PET-MAD-S 1.6 (machine-learned potential) predicts that Ta3RhPt2 (space group P4/mmm) has a bulk modulus B of 231 GPa.